First-principles data

SmAgPb (P63mc) by PBEsol -> a 4.892 Å, lattice constant c 7.371 Å, crystal density 10.12 g/cm3, mean NN distance 2.983 Å, shortest interatomic distance 2.860 Å
(0 1 0) Fe2Co2Al7 surface (C2/m), 11.1 Å film by HSE03 -> magnetic moment 0.64 Bohr magnetons per atom
MnFeNi2 (Pmmm) by MEAM (force field) (remark: not the ground state) -> lowest ω_opt(Γ) (< 0 if imaginary) 125.1 cm⁻¹
PbAt2 (R-3m), sheet, 1 layer by TASK -> direction-averaged hole mass mh (harmonic mean) 1.126 m0
Ru3GaAl2 (Cmmm), neutral Ga vacancy, 24-atom cell, from the pure elements by PET-OMat-S (machine-learned potential) -> defect formation energy 3.26 eV
MoVTe4 (Cm), sheet, 1 layer by mBEEF (remark: doubtful) -> vacuum work function 5.10 eV
Ba2AlBiO6 (Fm-3m) by BEEF-vdW -> calculated maximum bandgap in the neighbourhood of the Fermi energy 2.768 eV, calculated energy separation between the highest filled and lowest empty states 0.000 eV
Cd4ZnS4Se (Imm2), Hg substituting for Cd (site 4 of 4), 1 in 12 by HSE06 -> calculated maximum bandgap in the neighbourhood of the Fermi energy 1.849 eV, calculated energy separation between the highest filled and lowest empty states 1.849 eV
GaAlPSb (P2/m) by LDA (remark: doubtful: it includes the strain energy of another functional's geometry) -> E_f -0.03 eV per atom
ZrPt4S5Se5 (Cm), sheet, 1 layer by r2SCAN+D3(BJ) -> E_f -0.62 eV per atom
LiSn3BiTe5, (11-20) film, about 9 Å thick (on the ordered crystal's own axes), with Ge for the outermost Sn by HSE03 -> calculated direct band gap 0.793 eV
(0001) Zn2Al3 surface (P-3m1), 11.5 Å film by LDA -> vacuum work function 4.12 eV
Sr3HfGe2O9 (P-3m1) by HSE06 -> a 5.507 Å, lattice constant c 6.778 Å
WMo2Al (P42/mmc) by r2SCAN -> density of electronic states g(E) within roughly 0.4 eV on either side of the Fermi level 0.408 states/eV per atom
(1 0 0) CuZn3Ga surface (Cmcm), 8.6 Å film by MS1 -> vacuum work function 4.56 eV
ZnCd5B2P2O14 (P1) by r2SCAN -> crystal density 5.011 g/cm3, mean NN distance 1.652 Å, a 5.076 Å, unit-cell parameter b 8.409 Å, lattice constant c 8.584 Å, average nearest-neighbor distance around Zn (CN = 4) 2.064 Å
Pd12AuIn3 (P4/mmm), point defect v_Pd[0] (site 5 of 5), 32-atom cell by r2SCAN+SOC -> density of electronic states g(E) within roughly 0.4 eV on either side of the Fermi level 0.722 states/eV per atom
BaTlSb (P6_3mc) by HSE06 -> calculated direct band gap 1.449 eV
(11-20) MgRh3In2 surface (P-3m1), 8.9 Å film by r2SCAN -> vacuum work function 4.42 eV
(0 0 1) Ti2Rh3 surface (I4/mmm), 7.5 Å film by rev-vdW-DF2 -> density of electronic states g(E) within roughly 0.2 eV on either side of the Fermi level 0.954 states/eV per atom
SrAg6F8 (R-3) by HSE06 -> calculated maximum bandgap in the neighbourhood of the Fermi energy 2.462 eV, calculated energy separation between the highest filled and lowest empty states 2.462 eV
(1 1 0) MoCu4 surface (I4/mmm), 3.6 Å film by SG4 (remark: doubtful: it includes the strain energy of another functional's geometry) -> surface formation energy 2.04 J m⁻²
(11-20) C40 niobium disilicide surface (P6_422), 4.0 Å film by LDA -> vacuum work function 4.39 eV [experiment: NbSi2 (P6222): work function 4.19 eV (298 K)]
WPd12 (Im-3), (001) surface, 11.0 Å film by r2SCAN -> vacuum work function 4.91 eV
TaWMo2P4 (P3m1), (11-20) surface, 6.4 Å film by vdW-DF3-opt1 -> vacuum work function 4.69 eV
silver monochloride, (001) film, about 8 Å thick, with Rb for the outermost Ag by PBEsol -> mean NN distance 2.782 Å, vertical height h between the lowest and highest atoms 7.509 Å, distance from a substituted site to the nearest host atom in the film 2.915 Å
YSc7N8 (Fm-3m), neutral Sc vacancy (site 1 of 2), 32-atom cell, from the pure elements by r2SCAN -> defect formation energy 9.92 eV
(11-20) La2LuScO6 surface (P3m1), 5.6 Å film by PBEsol -> surface formation energy 1.13 J m⁻²
Heusler MnCo2Ge, point defect Mg_Ge, 1 in 8 by SevenNet-l3i5 (machine-learned potential) -> substitution energy E_sub 1.03 eV
(1 0 0) SrLaAgSe3 surface (P2_1/m), 15.3 Å film by r2SCAN -> electron affinity χ 3.86 eV
cobalt cyanamide (P6_3/mmc), point defect N_C[0], 32-atom cell, from the pure elements by HSE06 (remark: doubtful: it includes the strain energy of another functional's geometry) -> defect formation energy 1.30 eV
(1 0 0) NaCoF3 surface (Pnma), 11.2 Å film by HSE06 (remark: not the ground state) -> mean NN distance 2.045 Å, slab thickness between the outermost nuclei 10.39 Å, shortest interatomic distance 1.911 Å